Simulation summary

Calculations on a film, in (101) orientation, of Ba4 Ca1 Zn1 (~8 Å thick, indexed on the ordered crystal's axes, outermost Ba replaced by Sr) with HSE06 (remark: doubtful: this k-mesh is coarse for a metal) yield a work function φ of 2.41 eV.
Calculations on a (110)-oriented tetragonal Ca1 Ga5 Sc4 surface (P4/mmm, no. 123) (9.5 Å thick film) with r2SCAN+D3(BJ)-ATM+SOC yield a work function φ of 3.62 eV.
With PBEsol, we obtain for the (110) surface of MnP-type PdGe (Pnma) (4.5 Å film) a work function φ of 4.78 eV.
With r2SCAN+D3(BJ)-ATM, we obtain for a (11-20)-oriented hexagonal C1 Mo1 Nb1 Ru1 surface (P-6m2, no. 187) (4.5 Å thick film) a work function φ of 3.93 eV.
With optB86b-vdW, we obtain for a (010)-oriented orthorhombic Ta1 W3 surface (Immm, no. 71) (9.0 Å thick film) a work function φ of 4.87 eV.
Calculations on the (100) surface of CoPt2 (I4/mmm) (6.7 Å film) with HISS (remark: doubtful) yield a work function φ of 4.56 eV.
With r2SCAN, we obtain for a (100)-oriented tetragonal Co5 Ta1 V2 surface (I4/mmm, no. 139) (7.2 Å thick film) a work function φ of 4.57 eV.
Calculations on a (100)-oriented tetragonal Co2 Pt1 Rh1 surface (I-4m2, no. 119) (5.5 Å thick film) with r2SCAN yield a work function φ of 4.80 eV.
With PBEsol, we obtain for a film, in (110) orientation, of Eu1 In4 (with a thickness of about 9 Å) a work function φ of 3.70 eV.
With PBEsol, we obtain for a (100)-oriented tetragonal As1 Np1 Te1 surface (P4/nmm, no. 129) (6.1 Å thick film) a work function φ of 4.07 eV.
Calculations on a (110)-oriented orthorhombic C1 N1 Ta2 surface (Cmc2_1, no. 36) (12.4 Å thick film) with HSE06 yield a work function φ of 2.86 eV.
With HISS, we obtain for a (100)-oriented tetragonal Co1 La1 Sb2 surface (P4/nmm, no. 129) (6.5 Å thick film) a work function φ of 4.14 eV.